Computed values

Crystal; Symmetry; System; Method; Remark; Result
CoRuSc2; Fm-3m; -; PBEsol; -; E_f -0.44 eV/atom
Zr2Pt2GePb; R3m; -; PBEsol; doubtful; "average ε∞ 18.78; mean long-wavelength refractive index 4.334"
OsMn2Si; Pmmm; on the lattice of Mn2FeSi; optB86b-vdW; -; "average DOS within approximately ±0.2 eV of the Fermi level 0.785 states/eV per atom; Fermi velocity averaged over the Fermi surface 2.337 10⁵ m/s; near-EF spin polarization 54.34 %; largest atomic spin magnetic moment 2.202 μB"
Ni2W; Cmcm; -; PBEsol+DMFT; -; "max. long-lived d moment (PM state) 0.030 μB; largest instantaneous d-shell magnetic moment 1.046 μB; mass enhancement factor 1.193"
TaZr4ScSi4; P4/m; -; rev-vdW-DF2; -; theoretical bandgap energy 0.00 eV
Fe2Mn2YGdSi4; C222; -; r²SCAN; doubtful; "alloy formation enthalpy from the I-4m2 parent compounds YMnFeSi2 and GdMnFeSi2 6.277 meV/atom; ν (Hill average) 0.183; polycrystalline longitudinal elastic wave velocity vl 5.972 km/s; aggregate shear-wave velocity VS 3.718 km/s; Debye temperature from elastic constants 486.2 K"
ZnHgCd2S4; Amm2; -; PBEsol; -; "hole conductivity effective mass (directional harmonic mean) 0.236 mₑ; isotropic shear modulus μ (Hill approximation) 19.76 GPa; E_Hill 53.74 GPa; ν (Hill average) 0.360; polycrystalline longitudinal elastic wave velocity vl 4.054 km/s"
Pt2Rb3KH4; P-4m2; -0.8% uniaxial strain along [100]; ωB97X; -; theoretical Eg^dir 6.853 eV